Calculated properties

Formula	Space group	Case	Functional	Result
orthorhombic InLaSrO₄	Pca2₁	-	HSE06	calculated direct gap E_g^dir 4.31 eV; calculated energy gap including spin-orbit interaction 4.31 eV
Ti3SnO8	P2	-	HSE06	electron complexity factor (HSE06) 1.2; HSE06 conduction-band effective mass in the light-mass direction 0.84 mₑ; m_e* (HSE06, heaviest direction) 3.18 mₑ; smallest HSE06 direct gap between the first and second conduction bands near the band edge 0.40 eV; assured n-type complexity factor calculated with the HSE06 hybrid functional 1.2; assured electron density-of-states effective mass (HSE06) 1.61 mₑ
monoclinic Nb₇P₄	C2/m	-	r2SCAN	bulk modulus B_0 211 GPa
(111)-oriented cubic Rh₃HfB surface	Pm3̄m	-	r2SCAN	electron work function 5.04 eV
Ca7CdGe16O40	Cm	-	r²SCANh	net magnetic moment μ 0.00 μ_B/atom
orthorhombic InAuNi	Imma	-	r2SCAN	E_form -0.16 eV atom⁻¹
TiZn4	I4/m	no spin	r²SCAN+rVV10	E_form -0.03 eV atom⁻¹
monoclinic C₅H₉ON	P2₁/c	-	derived from HSE06, and from the study of self-trapping (r²SCAN+rVV10, with the carrier's self-interaction removed), with any spin-orbit correction	calculated conduction band minimum relative to the small hole polaron level, with any spin-orbit correction to E_g 2.49 eV